Si• with Ge, O and Si back bonds near the interface of HfO₂/SiO₂ on Si₀.₅Ge₀.₅(001) coherently strained to Si, 0.4 Å into the Si0.5Ge0.5 from interface 4, the lower (001) face of Si0.5Ge0.5 against SiO2, total charge +1, reaction: Si-H → bare Si + H in a nearby bond
functional: HSE06 hybrid DFT
remark: one path at one site in one model; this method missed its lab check
transition-state energy relative to the neutral passivated site and a hole at the Si₀.₅Ge₀.₅ valence-band maximum: 3.00 eV
final-state energy relative to the neutral passivated site and a hole at the Si₀.₅Ge₀.₅ valence-band maximum: 2.12 eV